Computed values

| Compound | Symmetry | Method | Result |
|---|---|---|---|
| Zr6N5 | C2/m, #12 | r2SCAN, quasi-harmonic to first order | mean linear thermal expansion at 300 K by r2SCAN 6.4 10⁻⁶/K; mean linear thermal expansion from 300 to 1000 K by r2SCAN 7.5 10⁻⁶/K; mean Grüneisen parameter at 300 K by r2SCAN 1.66; thermal pressure coefficient at 300 K by r2SCAN 4.23 MPa/K |
| AlLa2Sb4 | P-4m2, #115 | r2SCAN+rVV10, quasi-harmonic to first order | mean linear thermal expansion at 300 K by r2SCAN 10.6 10⁻⁶/K; mean linear thermal expansion from 300 to 1000 K by r2SCAN 11.0 10⁻⁶/K; mean Grüneisen parameter at 300 K by r2SCAN 1.33; thermal pressure coefficient at 300 K by r2SCAN 1.82 MPa/K |
| ZrMoN | P4/nmm | r2SCAN, quasi-harmonic to first order | mean linear thermal expansion at 300 K by r2SCAN 5.9 10⁻⁶/K; mean linear thermal expansion from 300 to 1000 K by r2SCAN 6.7 10⁻⁶/K; mean Grüneisen parameter at 300 K by r2SCAN 1.73; thermal pressure coefficient at 300 K by r2SCAN 4.44 MPa/K; thermal expansion along a at 300 K by r2SCAN 6.7 10⁻⁶/K; thermal expansion along b at 300 K by r2SCAN 6.7 10⁻⁶/K |
| Mg4Nb2O9 | P-3c1 | r2SCAN, quasi-harmonic to first order | mean linear thermal expansion at 300 K by r2SCAN 8.5 10⁻⁶/K; mean linear thermal expansion from 300 to 1000 K by r2SCAN 10.3 10⁻⁶/K; mean Grüneisen parameter at 300 K by r2SCAN 1.39; thermal pressure coefficient at 300 K by r2SCAN 3.94 MPa/K |
| RuTa5 | C2/m, #12 | r2SCAN, quasi-harmonic to first order | mean linear thermal expansion at 300 K by r2SCAN 6.0 10⁻⁶/K; mean linear thermal expansion from 300 to 1000 K by r2SCAN 6.2 10⁻⁶/K; mean Grüneisen parameter at 300 K by r2SCAN 1.70; thermal pressure coefficient at 300 K by r2SCAN 4.01 MPa/K |
| TiZrTe4 | P2/m, #10 | r2SCAN+rVV10, quasi-harmonic to first order | mean linear thermal expansion at 300 K by r2SCAN 16.6 10⁻⁶/K; mean linear thermal expansion from 300 to 1000 K by r2SCAN 16.7 10⁻⁶/K; mean Grüneisen parameter at 300 K by r2SCAN 0.94; thermal pressure coefficient at 300 K by r2SCAN 1.29 MPa/K |
| Sc3BiTe2 | Immm, #71 | r2SCAN+rVV10, quasi-harmonic to first order | mean linear thermal expansion at 300 K by r2SCAN 13.5 10⁻⁶/K; mean linear thermal expansion from 300 to 1000 K by r2SCAN 14.2 10⁻⁶/K; mean Grüneisen parameter at 300 K by r2SCAN 1.70; thermal pressure coefficient at 300 K by r2SCAN 2.68 MPa/K |
| Bi4Ba10O3 | I4/mmm, #139 | r2SCAN+rVV10, quasi-harmonic to first order | mean linear thermal expansion at 300 K by r2SCAN 17.0 10⁻⁶/K; mean linear thermal expansion from 300 to 1000 K by r2SCAN 17.5 10⁻⁶/K; mean Grüneisen parameter at 300 K by r2SCAN 1.62; thermal pressure coefficient at 300 K by r2SCAN 1.95 MPa/K |
| V2TiC2 | R-3m, #166 | r2SCAN, quasi-harmonic to first order | mean linear thermal expansion at 300 K by r2SCAN 5.4 10⁻⁶/K; mean linear thermal expansion from 300 to 1000 K by r2SCAN 6.9 10⁻⁶/K; mean Grüneisen parameter at 300 K by r2SCAN 1.34; thermal pressure coefficient at 300 K by r2SCAN 3.72 MPa/K |
| Zr3Se | P4_2/n, #86 | r2SCAN, quasi-harmonic to first order | mean linear thermal expansion at 300 K by r2SCAN 9.3 10⁻⁶/K; mean linear thermal expansion from 300 to 1000 K by r2SCAN 9.8 10⁻⁶/K; mean Grüneisen parameter at 300 K by r2SCAN 1.70; thermal pressure coefficient at 300 K by r2SCAN 3.31 MPa/K |
| Cs4PbCl6 | R-3c | r2SCAN+rVV10, quasi-harmonic to first order | mean linear thermal expansion at 300 K by r2SCAN 34.7 10⁻⁶/K; mean Grüneisen parameter at 300 K by r2SCAN 1.50; thermal pressure coefficient at 300 K by r2SCAN 1.64 MPa/K |
| Ta2ZrC3 | P-3m1, #164 | r2SCAN, quasi-harmonic to first order | mean linear thermal expansion at 300 K by r2SCAN 5.8 10⁻⁶/K; mean linear thermal expansion from 300 to 1000 K by r2SCAN 6.9 10⁻⁶/K; mean Grüneisen parameter at 300 K by r2SCAN 1.95; thermal pressure coefficient at 300 K by r2SCAN 5.14 MPa/K |